r2SCAN on r2SCAN+rVV10 geometries predicts that an unsupported ($\bar{1}$11) nanosheet comprising 6 cationic layers of m-Hf$_{0.5}$Zr$_{0.5}$O$_2$ (P21/c) (Hf and Zr in alternate planes, with 2 H2O taken up on each face, doped with 1 Si for Hf per 44 Å² cell, dopants in the second cation layer at the face with the higher vacuum level before doping) (remark: not checked against measurements) has an energy of solution of silicon from α-cristobalite, releasing monoclinic HfO$_2$ of 1.787 eV per Si.